## RbAcSeTe in R3m, #160, in the KAcSeTe lattice
BEEF-vdW results
theoretical electronic band gap: 2.12 eV

## Pb4SnSTe4 in R-3m, #166, ε_biax = +2% in the (10-10) plane
DFT-PBEsol results
strain energy per atom: 5.694 meV atom⁻¹
mean biaxial stress (tension positive): 1.430 GPa

## TaNbV in Imma
DFT-HSE06 results
volume: 16.6 Å^3/atom

## NbV3Ni8 in Immm, #71, ε_biax = +0.5% in the (001) plane
DFT-PBEsol results
density of states within about 0.4 eV of the Fermi energy: 0.771 states/eV per atom
strain energy per atom: 0.881 meV atom⁻¹
mean biaxial stress (tension positive): 2.328 GPa